{"compound": "K2HgGeO4", "space_group": "I-4", "method": "DFT-r2SCAN", "E(VB) − E(VB−1) [eV]": 0.47}
{"compound": "Ga10Si2O19", "space_group": "Cmc21", "method": "DFT-r2SCAN", "E(VB) − E(VB−1) [eV]": 0.00}
{"compound": "GaCuCl₄", "space_group": "P4̄2c", "method": "DFT-r2SCAN", "E(VB) − E(VB−1) [eV]": 0.00}
{"compound": "NaCl3", "space_group": "Pnma", "method": "DFT-r2SCAN", "E(VB) − E(VB−1) [eV]": 0.00}
{"compound": "ScTl₂RbBr₆", "space_group": "R3̄", "method": "r²SCAN+rVV10", "E(VB) − E(VB−1) [eV]": 0.17}
{"compound": "Sr₄As₂Se", "space_group": "Fd3̄m", "method": "r²SCAN+rVV10", "E(VB) − E(VB−1) [eV]": 0.00}
{"compound": "LaAgK₂Br₆", "space_group": "P2₁/c", "method": "r²SCAN+rVV10", "E(VB) − E(VB−1) [eV]": 0.00}
{"compound": "SiTe₂", "space_group": "P2₁/c", "method": "r²SCAN+rVV10", "E(VB) − E(VB−1) [eV]": 0.12}
{"compound": "CH₃NH₃C₄H₅O₆", "space_group": "P1", "method": "r²SCAN+rVV10", "E(VB) − E(VB−1) [eV]": 0.49}
{"compound": "Ti₂Zn₃O₇", "space_group": "Cmc2₁", "method": "DFT-r2SCAN", "E(VB) − E(VB−1) [eV]": 0.00}
{"compound": "AlScCaSiO₆", "space_group": "P2₁/c", "method": "DFT-r2SCAN", "E(VB) − E(VB−1) [eV]": 0.00}
{"compound": "RbBr₂F₁₁", "space_group": "I4/mcm", "method": "DFT-r2SCAN", "E(VB) − E(VB−1) [eV]": 0.00}
{"compound": "SnPb₂CaS₄", "space_group": "P2/m", "method": "r²SCAN+rVV10", "E(VB) − E(VB−1) [eV]": 2.39}
{"compound": "Ag₃SbSe₃", "space_group": "P2₁/c", "method": "DFT-r2SCAN", "E(VB) − E(VB−1) [eV]": 0.00}
{"compound": "C₁₀H₂₀I₈S₄", "space_group": "P1̄", "method": "r²SCAN+rVV10", "E(VB) − E(VB−1) [eV]": 0.12}
{"compound": "Na₂Zn(SeO₄)₂·2H₂O", "space_group": "P1̄", "method": "DFT-r2SCAN", "E(VB) − E(VB−1) [eV]": 0.12}
{"compound": "LiH₂As₃O₉", "space_group": "P2₁/c", "method": "DFT-r2SCAN", "E(VB) − E(VB−1) [eV]": 0.00}
{"compound": "IrTaO4", "space_group": "I41md", "method": "DFT-r2SCAN", "E(VB) − E(VB−1) [eV]": 0.64}
{"compound": "HfSrSi₂O₇", "space_group": "C2", "method": "DFT-r2SCAN", "E(VB) − E(VB−1) [eV]": 0.13}
{"compound": "GaZn₂AgTe₄", "space_group": "I4̄2m", "method": "r²SCAN+rVV10", "E(VB) − E(VB−1) [eV]": 0.00}
{"compound": "YInF6", "space_group": "Fm-3m", "method": "DFT-r2SCAN", "E(VB) − E(VB−1) [eV]": 0.00}
{"compound": "AuNaS₄O₁₄", "space_group": "P2₁/c", "method": "DFT-r2SCAN", "E(VB) − E(VB−1) [eV]": 0.00}
{"compound": "Cu₂NdLaO₂S₂", "space_group": "P4mm", "method": "DFT-r2SCAN", "E(VB) − E(VB−1) [eV]": 0.00}
{"compound": "TbSmS₃", "space_group": "Pnma", "method": "DFT-r2SCAN", "E(VB) − E(VB−1) [eV]": 0.00}